Computed values

Co3Th (space group No. 194) / r2SCAN / density: 11.07 g/cm³ / energy above competing phases: 245 meV/atom / cohesive energy: 4.88 eV/atom / states at Fermi level: 0.95 per eV per atom